First-principles data

| crystal | symmetry | system | method | result |
|---|---|---|---|---|
| Pd$_3$PtP$_2$Te$_6$ | P$\bar{3}$m1 | - | DFT-HSE06 | electronic DOS in a window of about ±0.4 eV centered on the Fermi energy 0.304 states/eV per atom |
| PtAg$_5$(10$\bar{1}$0) surface | P$\bar{6}$2m | film 8.5 angstroms in thickness | EAM (force field) | specific surface energy 1.13 J m⁻² |
| D019 WIr$_3$ | P6$_3$/mmc | neutral Ir-site vacancy, 24-atom host supercell, Ir-rich regime | PET-MAD-S 1.6 (machine-learned potential) | defect formation enthalpy ΔH$_f$ 2.64 eV |
| Sc$_5$Ge$_3$ | Fmmm | Zr on the Sc site (14-fold site), 1 in every 20 substituted | DFT-PBEsol | substitution energy E$_{sub}$ 0.24 eV |